[RPBE at r²SCAN's lattice] monoclinic HfO2 [P21/c], N on O's site next to Sc on Hf's site, charge +1, at a 3-fold site of O, C1 symmetry: bond length N-O (at the defect) = 1.406 Å
[PBEsol at r²SCAN's lattice] bixbyite indium oxide [Ia-3], N in an interstitial position, defect charge +1, C1 point symmetry: bond length N-O (at the defect) = 1.255 Å
[RPBE at r²SCAN's lattice] HZO (HfZrO4) [Pc], N–Sr defect pair (N_O–Sr_Hf), polar orthorhombic phase, alternating Hf and Zr (001) planes, 0 charge state, 3-fold coordinated O site, C1 symmetry: bond length N-O (at the defect) = 1.399 Å
[HSE06 at r²SCAN's lattice] wurtzite zinc oxide, N in an interstitial position, defect charge 0, Cs point symmetry: bond length N-O (at the defect) = 1.352 Å